Simulation summary

## cyclo[C(CHC)CH(O)CHCCCH] adsorbed on Ru(10-11)
rev-vdW-DF2 results
shortest bond from adsorbate C to surface Ru: 2.02 Å
shortest bond from adsorbate O to surface Ru: 1.97 Å
longest C-C bond length within the adsorbate: 1.55 Å
C-O bond length within the adsorbate: 1.43 Å